DFT results

With r2SCAN, we obtain for Rb2ZnGeSe4 (No. 121) a m_h* (harmonic average over directions) of 0.694 mₑ.

Calculations on CsK3NaH5 (No. 8) with PBEsol (remark: doubtful) yield a m_h* (harmonic average over directions) of 2.261 mₑ.